Simulation summary

a-InGaZnO (In:Ga:Zn = 5:1:3), O atom (bonded to 2 In, 1 Ga and 1 Zn; 3.17 Å from the defect) at interstitial H (charge +1; as a hydroxyl; nearest metals In at 2.5 Å, In at 2.7 Å, Zn at 2.8 Å, In at 2.9 Å and In at 3.0 Å) by r2SCAN (remark: not checked against measurements; a learned potential made the glass; without the cell's charged background, about 0.2 eV higher per unit of positive charge; with the core hole its sign may differ) -> initial-state chemical shift of the O 1s binding energy from its mean in the defect-free film -0.01 eV, change in the atom's initial-state O 1s binding energy on introducing the defect 0.03 eV